DFT results

crystal  functional  result
Si/amorphous Ni0.50Si0.50 interface (sample 3) with B in place of Si at site 2 of layer 1 (neighboring atoms: 1 Ni and 3 Si)  r²SCAN  dopant-induced volume change -10.5 Å^3; remaining energy difference once the dopant is removed 0.0011 eV; unsigned residual change in volume following dopant removal 0.35 Å^3
sample 21 of the contact of amorphous Ti0.50Si0.50 on silicon with Si replaced by S at plane 3, site 2 (4 Si neighbours)  a tunnelling model on HSE06 with spin–orbit coupling  log10 of the specific contact resistivity in Ω·cm² -9.40
sample 3 of the Si0.5Ge0.5/amorphous Ti0.62(Si,Ge)0.38 junction with Si replaced by P at site 1 of plane 1 (neighbour shell of 3 Ti, 2 Ge and 1 Si)  HSE06 with spin–orbit coupling  impurity segregation energy from the bulk -1.44 eV; change in n-type Schottky barrier height -0.126 eV
surface oxygen on a monolayer Pt film on Ir(111) after 30 × 10⁻⁶ Torr·s of O2 at 200 K  kinetic Monte Carlo on the mean of r²SCAN and BEEF-vdW  O_ads coverage 0.00 ML
Σ3(111) grain boundary in Cu with a vacancy at the compressed site (4-fold supercell)  r²SCAN  volume expansion per unit boundary area 0.350 Å; GB resistance-area product (RA) 0.185 fΩ m²
Li jump along the O-Si⁴⁺-O unit at site 28, with Si-O-Si bond angles of 153° and 134°, in SiO2/Si(001) interface model B at an applied strain of -1.5%  HSE06 (VASP, on a learned potential's structure, mesh: 2)  formation energy E_f relative to the atom in bulk crystalline Si -0.69 eV
O adsorbed on monolayer Ni on Cu/Co(0001) under +2% strain  RPA (VASP, free layers: 2, k points: 16, layers: 4)  O adsorption energy at 1/4 ML coverage -2.68 eV
B for Si in plane 2 (site 1, with 1 Ti and 4 Si as neighbours) at a contact of amorphous Ti0.50Si0.50 on Si, sample 5  r²SCAN  dopant-induced volume change -11.1 Å^3; remaining energy difference once the dopant is removed 0.0011 eV; unsigned residual change in volume following dopant removal 0.47 Å^3
Ga hopping along Si⁰-Si³⁺-O at a Si(110)/SiO2 interface, model A (entry 34: Si-Si 2.42 Å, Si-O-Si 143°)  r²SCAN (CP2K, on a learned potential's structure, spin orbit: False)  migration energy barrier 1.68 eV
Si migration along the CH2–Si⁴⁺–O path (CH2 substituting for O) at the Si(001)/SiO2 interface (model B, around site 19, Si–O–Si angles 145° and 144°)  HSE06 (VASP, on relaxed structures, arrangements: 3, cutoff ev: 600, fock grid: Normal, force limit: 0.015)  reaction energy of the hop 1.94 eV
oxygen on a monolayer of Re on Os(0001)  r²SCAN (our DFT code, free layers: 2, k points: 12, layers: 4)  O adsorption energy at 1/4 ML coverage -3.70 eV
atom of oxygen moving along Si(0)–Si(II)–O at the model B (001) Si–SiO2 interface (entry 35, 2.42 Å Si–Si bond, 145° Si–O–Si angle) strained by +2.0%  HSE06 (VASP, on relaxed structures, arrangements: 3)  reaction energy of the hop 5.98 eV
phosphorus diffusion via O–Si⁴⁺–O around site 34 in the +3.7%-strained SiO2/Si(111) interface model E with net charge +1 (∠Si–O–Si = 155° and 145°)  HSE  E_f (relative to the atom in c-Si and the same-charge host) 1.94 eV; reaction energy of the hop -0.730 eV; migration energy barrier 1.58 eV
As for Si in plane 3 (site 1, with 4 Si as neighbours) at a contact of amorphous Mo0.33Si0.67 on Si, sample 1  HSE06 with spin–orbit coupling  impurity segregation energy from the bulk -0.59 eV; change in n-type Schottky barrier height -0.425 eV
intergranular boundary parallel to (10-12) in Ru  r²SCAN  grain boundary energy per unit area 1.002 J m⁻²; volume expansion per unit boundary area 0.0906 Å; GB resistance-area product (RA) 0.56 fΩ m²
N migrating along C-O-Si⁴⁺ (C substituting for Si⁴⁺) in amorphous SiO2 (model A, across 2, Si-O-Si bond angle 123°)  r²SCAN (VASP, on a learned potential's structure, mesh: 2)  formation energy E_f relative to the atom in bulk crystalline Si 1.69 eV
oxygen adlayer on a Ni(111) slab strained by -4.5%  BEEF-vdW (VASP, free layers: 2, k points: 12, layers: 4)  O adsorption energy at 1/4 ML coverage -1.95 eV; oxygen adsorption energy for the coverage step from 1/4 to 1/2 ML -0.62 eV
Σ5(310) Mo tilt boundary decorated with S at the open substitutional site  HSE06 (VASP, on a learned potential's structure, coarse mesh)  segregation energy per defect -2.62 eV
SiHF insertion step at the H3Si–OH bond  ωB97M-V (Psi4)  binding energy Eb of the complex 52.52 kJ/mol
Ru (10-15) GB co-doped with C (interstitial positions 1 and 3) and O (small-volume substitutional position)  r²SCAN (our DFT code, on a learned potential's structure, grain ang: 15, mesh ang: 48, relaxed ang: 10)  segregation energy per defect -1.40 eV
surface oxygen on a monolayer Pt film on Ru(0001) after 3 × 10⁻⁶ Torr·s of O2 at 350 K  kinetic Monte Carlo on r²SCAN (VASP)  O_ads coverage 0.00 ML
O2 on the aluminum (111) surface at an oxygen coverage of 3/8 monolayer (oxygen placed next to the pair)  BEEF-vdW (Quantum ESPRESSO)  Ea for O2 dissociation 0.00 eV; energy change on dissociative chemisorption of O2 -9.91 eV; electron work function prior to the arrival of O2 4.34 eV
As migration path Ge(on Si3+)-NH(on O)-Si4+ (SiO2/Si(111) interface, model A, across #33, Si-O-Si 149 deg, strain ε = -2.5%)  r²SCAN (VASP, relaxed, arrangements: 3)  reaction energy of the hop 1.11 eV
Cl-doped Ir Σ7(123) grain boundary (small-volume substitutional site)  HSE06 (our DFT code, on a learned potential's structure, coarse mesh)  segregation energy per defect -2.23 eV; grain boundary energy per unit area 0.48 J m⁻²